DFT results

HSE06 predicts that wurtzite silicon carbide (+1.2% [1$\bar{1}$00] uniaxial strain) has a calculated band gap of 3.24 eV. Measurements on unstrained SiC (2H, P63mc) find a band gap of 3.2 eV.
HSE06 predicts that BaWF$_{6}$ [P312] has a calculated band gap of 0.00 eV.
AM05 predicts that Y$_{2}$Co$_{2}$Cu [Immm] (lattice parameters set to Y$_{2}$Ir$_{2}$Cu values) has a density of states within about 0.2 eV of the Fermi level of 0.926 states/eV per atom, a spin polarisation near the Fermi level of -22.87 % and a largest spin moment on one atom of 0.276 μB.
HSE06 predicts that CdBe$_{4}$S$_{2}$Se$_{3}$ [Imm2] has a calculated band gap of 3.09 eV.
DD-PBE0 predicts that barium aluminum tantalate [Fm$\bar{3}$m] (under an applied pressure of 5 GPa) has a calculated band gap of 5.54 eV.
optB88-vdW predicts that Cu$_{3}$SbS$_{4}$ [P$\bar{4}$3m] has a density of states within about 0.2 eV of the Fermi level of 0.391 states/eV per atom.
r2SCAN gives Ba$_{3}$SSe$_{2}$ [P$\bar{3}$m1] a volume of 35.5 Å³/atom.
PBEsol+DMFT gives HfTiIr$_{2}$Au$_{2}$Ga$_{2}$ [P$\bar{4}$m2] a largest lasting moment of a d shell in the paramagnet of 0.096 μB, a largest instantaneous moment of a d shell of 1.548 μB and a mass enhancement of the quasiparticles of 1.030.
HSE06 gives NaLiSc$_{2}$Te$_{4}$ [I$\bar{4}$] an energy of formation of -1.19 eV/atom.
DSH predicts that ZnCd$_{3}$O$_{2}$S$_{2}$ [C2] has a calculated band gap of 1.96 eV.
PBEsol gives Ga$_{2}$Al$_{2}$N$_{3}$Sb [Cm] an energy of formation of -0.35 eV/atom.
LDA predicts that Ag$_{2}$Ga$_{5}$Al [I4/mmm] has a density of states within about 0.2 eV of the Fermi level of 0.401 states/eV per atom.